## unsupported (001) nanosheet of 6 cation layers taken from the θ polymorph of Al2O3 (C2/m), indexed using lattice parameters 11.8, 2.9 and 5.6 Å, applied biaxial strain of -2%, nothing adsorbed
r2SCAN+rVV10 results
remark: not checked against measurements
effective coordination number in cation layer 1 (counted from the surface, mean of both faces): 4.0

## T-phase (P42/nmc) Hf0.5Zr0.5O2 (001) film with 6 layers of metal ions and vacuum on both sides, clean film at a biaxial strain of +1.5%, Hf planes alternating with Zr planes, indexed to a 3.6 × 3.6 × 5.2 Å bulk cell
r2SCAN+rVV10 results
remark: not checked against measurements; it may have no barrier to the lower form; only metastable
effective coordination number in cation layer 1 (counted from the surface, mean of both faces): 4.8
effective coordination number in cation layer 2 (counted from the surface, mean of both faces): 5.8
effective coordination number in cation layer 3 (counted from the surface, mean of both faces): 6.0